DFT results

Within DFT-PBEsol, C4H10Cl2N6O4Zn (P21/c) (at 8 GPa) is found to have a static dielectric constant ε0 of 6.0.

Within DFT-PBEsol, the magnesium beryllium zinc telluride MgBeZn2Te4 (P3m1) is found to have a static dielectric constant ε0 of 9.7.

Within DFT-PBEsol, the sodium magnesium antimonide NaMgSb (P4/nmm) (+2% uniaxial strain along [110], other dimensions held) (remark: doubtful) is found to have a static dielectric constant ε0 of 18.1.

Within DFT-PBEsol, half-Heusler PbPdZr (F-43m) (remark: doubtful) is found to have a static dielectric constant ε0 of 26.2.

the zirconium oxide ZrO2 (Pca21) was studied in DFT-PBEsol, where its static dielectric constant ε0 equals 25.9. Experimentally, ZrO2 (phase not stated) has a static permittivity of 25 (approximate value).

LiO8Sb3 (P21/c) was studied in DFT-PBEsol, where its static dielectric constant ε0 equals 12.8.

GeInLiS4 (I-4) was studied in DFT-PBEsol, where its static dielectric constant ε0 equals 8.4.

the yttrium gold oxide YAuO2 (P63/mmc) was studied in DFT-PBEsol, where its static dielectric constant ε0 equals 11.9.

AuK3Na2O2Te (P-4m2) was studied in r2SCAN+D3(BJ)-ATM, where its static dielectric constant ε0 equals 11.4.

ferroelectric LiNbO3 was studied in DFT-PBEsol, where its static dielectric constant ε0 equals 38.5. In the lab, it shows a static permittivity of 28 (single crystal, along polar axis).

Within DFT-PBEsol, the thallium rubidium potassium chloride TlRbK2Cl4 (P2/m) is found to have a static dielectric constant ε0 of 8.6.

cassiterite (O2Sn) was studied in DFT-PBEsol (remark: doubtful), where its static dielectric constant ε0 equals 12.3. As measured, it has a static permittivity of 9 (ceramic).

the gallium aluminum indium nitride Ga4AlInN6 (R3) was studied in DFT-PBEsol, where its static dielectric constant ε0 equals 10.7.

Within DFT-PBEsol, CNNaO (R3m) (-2.4% biaxial strain in the (0001) plane) is found to have a static dielectric constant ε0 of 4.3.

the potassium indium bismuth iodide K2InBiI6 (R3) was studied in DFT-r2SCAN, where its static dielectric constant ε0 equals 18.7.

Within DFT-r2SCAN, double perovskite Ba2MgO6U (+2% biaxial strain in the (111) plane) is found to have a static dielectric constant ε0 of 21.2.

Within DFT-PBEsol, F6KNRb2 (Fm-3m) is found to have a static dielectric constant ε0 of 47.7.

Within DFT-PBEsol, Ag2BiGaS4 (I-42m) (remark: doubtful) is found to have a static dielectric constant ε0 of 14.7.

F6SbTl (R-3) was studied in DFT-PBEsol, where its static dielectric constant ε0 equals 5.9.

La2O5Si (C2/c) (+1.5% biaxial strain in the (001) plane) was studied in DFT-PBEsol, where its static dielectric constant ε0 equals 13.2.

Within DFT-PBEsol, Li2O3Si (Cmc21) (+3.6% uniaxial strain along [010], other dimensions held) is found to have a static dielectric constant ε0 of 6.7. When unstrained Li2O3Si (Cmc21) is measured, the static permittivity is 6.7 (1 kHz to 10 MHz).

NiO6SSr (P312) was studied in DFT-PBEsol (remark: doubtful), where its static dielectric constant ε0 equals 11.7.

CaPdO3 (P63mc) was studied in DFT-PBEsol, where its static dielectric constant ε0 equals 17.2.

Within DFT-r2SCAN, HfOS (P213) (+3% uniaxial strain along [001], other dimensions held) is found to have a static dielectric constant ε0 of 16.0.